DFT results

CH3CH2CHC(a) → CH3CHCHC(a) + H(a) on the Si-terminated (10-12) face of NbSi2 | r2SCAN+rVV10//rev-vdW-DF2 (remark: not checked against measurements) | reaction energy for separately adsorbed reactants and products -0.36 eV
surface reaction cyclo[CCCH2CH2CH(O)CH](a) → CCH2CH2CH(O)CHC(a) on the Ru(0001) facet | rev-vdW-DF2 (remark: not checked against measurements) | reaction energy for separately adsorbed reactants and products -0.93 eV
TaN(10-11) surface reaction CH2CCH* → CH2CC* + H* (ε phase, N-terminated slab) | rev-vdW-DF2 (remark: not checked against measurements) | reaction energy for separately adsorbed reactants and products 0.02 eV
silanol-terminated SiO2(101) in the α-cristobalite structure, α_OH = 4.9 OH/nm² (single silanols only), reaction O-HfCl3* + O → O-HfOCl2* + Cl (ligand's substitution by a radical; following O-H* + HfCl4 → O-HfCl3* + HCl; the grafted Hf is bonded to one O and one OH of the surface), 1.63 nm² simulation cell | HSE06-D3(BJ)//r2SCAN+rVV10 (remark: not checked against measurements) | energy of reaction between isolated reactants and isolated products 0.30 eV
ScCl3* dissociation to ScCl2* + Cl* on the Al3Sc(111) surface exposing both Al and Sc | rev-vdW-DF2 (remark: this method puts whole depositions too far uphill) | reaction energy for separately adsorbed reactants and products 0.65 eV
MoO2Br2* + Al* -> MoO2Br* + AlBr* on Mo (321) | rev-vdW-DF2 (remark: this method puts whole depositions too far uphill) | reaction energy for separately adsorbed reactants and products -0.18 eV
dissociation of adsorbed Ti(CH3)Cl3 into adsorbed TiCl3 and CH3 on Si-terminated C49 TiSi2(021) (lattice parameters a < c < b) | r2SCAN+rVV10//rev-vdW-DF2 (remark: this method puts whole depositions too far uphill; the surface itself rearranges) | reaction energy for separately adsorbed reactants and products -2.16 eV
the reaction BOC(CH3)(CHC(CH3)(O))* → acac* + B* on Co(0001), acac: acetylacetonate | RPBE//rev-vdW-DF2 (remark: not checked against measurements) | reaction energy for separately adsorbed reactants and products 0.89 eV